According to PBEsol, BaClBr(100) (P4/nmm) (4.9 Å thin film) (remark: doubtful: it includes the strain energy of another functional's geometry) has a surface energy per unit area of 0.20 J/m².

At the r²SCAN level, a neutral vacancy on the niobium sublattice (V_Nb) in TiNbGe4 (F222) (36-atom supercell) shows an average outward relaxation of the first-neighbor shell around the defect of -0.068 Å and a maximum change in position of a host atom of 0.184 Å.